DFT results

1. CdNiAlO₄ in C2/c, #15: r2SCAN+U E_f -1.93 eV/atom
2. MnO in P6₃/mmc, #194, transition: Néel: r2SCAN+U fit to orders, mean field MFA antiferromagnetic transition temperature T_N by energy-mapping analysis 258 K
3. Mn₂NiAuSb₂ in I4̄2d, #122: r2SCAN largest site-resolved magnetic moment 4.15 μ_B, saturation magnetization 0.90 T, unsigned degree of spin polarisation at EF 85 %, energy of the lowest non-ferromagnetic order relative to the ferromagnetic state 97 meV per magnetic atom
4. NaFeO₃ in Fd3̄m, #227: r2SCAN+U net magnetic moment μ 0.60 μB per atom
5. Ra₂BiFeO₆ in Fm3̄m, #225: r2SCAN+U E_f -2.09 eV/atom
6. UNBr in Pmmn, #59: r2SCAN+rVV10 largest site-resolved magnetic moment 1.61 μ_B, saturation magnetization 0.00 T, energy of the lowest non-ferromagnetic order relative to the ferromagnetic state -47 meV per magnetic atom
7. VF₄ in Ima2, #46: r2SCAN+U net magnetic moment μ 0.00 μB per atom
8. ZrWCo₄Ga₂ in P4/mmm, #123: r2SCAN mean atomic volume 13.2 Å³ per atom
9. Tl₂HfF₆ in P3̄m1, #164: r2SCAN mean atomic volume 17.2 Å³ per atom
10. Rb₂KFeF₅ in P4̄2₁m, #113: r2SCAN+U theoretical Eg 2.61 eV
11. Ce₂Sn₃As₅ in R3̄m, #166: r2SCAN E_f -0.69 eV/atom
12. TlRh5S8 in C2/m: r2SCAN mass per unit volume 6.19 g/cm^3, ΔE vs. competing phases 30 meV per atom, E_coh 4.36 eV/atom